Pb$_{5}$S$_{4}$Te (110) surface (I4/m), slab thickness = 6.7 Å by DFT (PBEsol) => ionization energy 4.25 eV
Cs$_{2}$TeCl$_{6}$ (111) surface (Fm$\bar{3}$m), slab thickness = 17.4 Å by DFT-LDA => ionization energy 6.23 eV
Hg2SeTe (R3m), (11-20) surface, 6.7 Å film by DFT (PBE) => ionization energy 5.05 eV
Ga$_{2}$AlAs$_{3}$ (010) surface (Cm), slab thickness = 18.1 Å by DFT (PBEsol) => ionization energy 5.05 eV
In$_{3}$Al$_{2}$PAs$_{4}$ (11$\bar{2}$0) surface (R3m), slab thickness = 8.4 Å by DFT (PBE) => ionization energy 5.14 eV
gamma-TaNO (001) surface, slab thickness = 19.2 Å by DFT (PBEsol) => ionization energy 6.10 eV
Sc$_{2}$InN$_{3}$ (10$\bar{1}$0) surface (P$\bar{3}$m1), slab thickness = 11.2 Å by rev-vdW-DF2 => ionization energy 3.94 eV
tolbachite (CuCl2) (C2/m), sheet, 3 layers by PBE0 => ionization energy 8.37 eV
MoO$_{3}$, point defect P$_{O}$ (site 1 of 3) in a sheet, 8.33% P substitution by HSEsol (remark: doubtful) => ionization energy 8.39 eV
BaSrO$_{2}$ (11$\bar{2}$0) surface (R$\bar{3}$m), slab thickness = 5.7 Å by HSE06@PBE => ionization energy 3.78 eV
MgZnTe$_{2}$ (11$\bar{2}$0) surface (R3m), slab thickness = 4.4 Å by DFT (PBEsol) => ionization energy 5.69 eV
Sn$_{2}$GeSeTe$_{2}$ (11$\bar{2}$0) surface (P3m1), slab thickness = 4.3 Å by r2SCAN meta-GGA => ionization energy 4.92 eV
SrCdSnH$_{2}$ (11$\bar{2}$0) surface (P3m1), slab thickness = 9.5 Å by DFT (PBEsol) => ionization energy 4.32 eV
In$_{2}$GaP$_{3}$ (100) surface (I$\bar{4}$m2), slab thickness = 6.1 Å by PBE+D3(BJ) => ionization energy 5.16 eV
InAlO$_{3}$ (11$\bar{2}$0) surface (R3m), slab thickness = 6.5 Å by WC => ionization energy 6.56 eV
tetragonal gamma-LiAlO$_{2}$ (001) surface, slab thickness = 7.9 Å by DFT (PBE) => ionization energy 6.28 eV